Computed values

In2AlSb2As (11-20) (space group P3m1), 8.9 Å thin film / DFT-PBEsol / surface energy 0.50 J m-2
Ag2CuAl2 (space group C2/m) / EAM (force field) / wavenumber of the lowest-lying optical phonon at the Brillouin zone centre (negative if imaginary) 106.7 cm⁻¹
HfSnSe2Te2 (space group Pm) / PBE+D3(BJ) / lattice parameter a 6.454 angstrom / b 3.803 angstrom / unit-cell parameter c 6.942 angstrom / theoretical density 6.923 g/cm^3 / average distance from each atom to its closest neighbor 2.745 angstrom / cell angle beta (conventional cell) 90.55 deg
hexagonal WO3 (11-20) (space group P6/mmm), 4.9 Å thin film / DFT-PBEsol / work function Φ 5.86 eV [measured: WO3 (P21/c): work function = 6.8 eV (photoemission spectroscopy)]
Cd2HgS3 (space group I-4m2), neutral vacant mercury site, biaxial ε∥ = +1% on (001), 30 atoms/cell / DFT-PBEsol (remark: doubtful) / total spin moment per cell 0.405 μB / largest atomic spin magnetic moment 0.029 μB
ordered Ga0.5Al0.5N (space group P3m1), indium-for-gallium substitution, 1/9 substitution / DFT-PBE / lattice parameter a 3.191 angstrom / unit-cell parameter c 5.181 angstrom / mean distance between the dopant and its 4 nearest neighbours 2.117 angstrom / relative change in volume per atom 1.869 %
Cd6ZnHgSe8 (space group P1) / Stillinger-Weber (force field) / B0 55 GPa
HfSiC2 (space group R3m), yttrium-for-hafnium substitution, ε_biaxial = +2.25%, strain plane (0001) in the ordered-cell basis, doping level 1/7 / DFT-PBE / largest atomic spin magnetic moment 0.316 μB
SrGa2H2 (11-20) (space group P-3m1), 6.7 Å thin film / WC / work function Φ 3.24 eV
CsBi2 (space group Fd-3m), antimony-for-bismuth substitution, 1/16 substitution / DFT-PBE (remark: doubtful) / N(E) within ~0.4 eV of EF 0.455 states/eV per atom
Janus SnSSe (space group P3m1), sheet, 3 layers / DFT (LDA) / cleaving energy 0.20 J m-2
W3MoS2Se6 (space group P3m1), neutral sulfur-on-selenium antisite defect (site 3 of 6), 36 atoms/cell / PBE+D3(BJ) / avg. 1NN radial relaxation around the defect (+ outward, − inward) -0.033 angstrom / maximum atomic displacement in the host lattice 0.034 angstrom